First-principles data

Crystal & Space group & Theory & E_f [eV atom⁻¹] \\
\hline
Ca4MgTe4S & Immm & PBEsol & -1.55 \\